First-principles data

Within HSE06, Gd on Hf's site in HfZrO4 [Cmmm] is found to have a nearest-neighbour Gd–O distance, charge state +1 of 2.14 Å, a Δr(Gd) from the lattice site, q = +1 of 0.50 Å, a nearest-neighbour Gd–O distance, charge state -1 of 2.23 Å and a Δr(Gd) from the lattice site, q = -1 of 0.01 Å.

Within r2SCAN, a Gd(In) center in c-In2O3 (24d site, 6-fold O coordination, mean distance 2.19 Å) (remark: this charge state isn't settled) is found to have a nearest-neighbour Gd–O distance, charge state +2 of 2.23 Å, a Δr(Gd) from the lattice site, q = +2 of 0.20 Å, a nearest-neighbour Gd–O distance, charge state +1 of 2.17 Å and a Δr(Gd) from the lattice site, q = +1 of 0.03 Å.